First-principles data

compound & symmetry & case & theory & remark & result & measured \\
\hline
cesium rubidium bromide CsRbBr₂ & P6̄m2, no. 187 & 1 + 1 superlattice & PBEsol & - & max. Γ phonon freq. (computed cell) 94.60 cm-1 & - \\
strontium lanthanum silicide SrLaSi₂ & Cmcm, no. 63 & - & HSE06 & without LO-TO splitting & highest Γ-point phonon frequency 358 cm-1 & - \\
cesium potassium platinum hydride CsKPtH₂ & R3m, no. 160 & - & PBEsol & - & single-crystal elastic constant C33 24.94 GPa; single-crystal elastic constant C44 4.56 GPa; Poisson's ratio from the Hill-averaged bulk and shear moduli 0.351; isotropic aggregate VP 2.206 km s⁻¹; transverse elastic wave velocity in the polycrystal 1.056 km s⁻¹; θD from elastic constants 117.4 K & - \\
rock-salt PbSe & Fm-3m & +1% biaxial strain in the (110) plane, other dimensions held & rVV10 & without LO-TO splitting & highest Γ-point phonon frequency 36 cm-1 & unstrained PbSe (Fm-3m): zone-centre TO phonon = 5.4 meV, or 43.6 cm⁻¹ (far-infrared reflection) \\
Al₃P₂As & I4̄m2, no. 119 & - & GFN1-xTB (tight binding) & - & softest optical mode frequency at q = 0 (negative if unstable) 82.00 cm-1 & - \\
ScAgSSe & Cm, no. 8 & -2% biaxial strain in the (010) plane & LDA & - & calculated minimum vertical band gap 1.309 eV & - \\
LaBiSc2O6 & Imm2 & - & SevenNet-0+D3(BJ) (machine-learned potential) & - & cell volume per atom 13.2 A^3/atom & - \\
Sr2PbSnO6 & P21/c & at 12 GPa & PBEsol & - & softest optical mode frequency at q = 0 (negative if unstable) 83.52 cm-1 & - \\
barium strontium calcium telluride BaSr₂Ca₂Te₅ & C2/m, no. 12 & - & r2SCAN & - & enthalpy of formation -1.99 eV per atom & - \\
barium niobium gold arsenide BaNbAuAs₂ & I4̄m2, no. 119 & - & HSE06 & - & calculated VBM–CBM gap 0.00 eV & - \\
vanadium indium bismuth fluoride VInBiF₆ & P3, no. 143 & - & PBEsol+DMFT & - & calculated VBM–CBM gap 2.98 eV & - \\
calcium copper fluoride CaCuF₆ & R3̄, no. 148 & -1.6% biaxial strain in the (0001) plane & r2SCAN & - & electron spin polarization in an energy window around EF 100 %; maximum local spin moment 0.662 Bohr magnetons; strain energy per atom 0.642 meV atom⁻¹; average of the two in-plane principal stresses (tension taken as positive) -0.714 GPa & - \\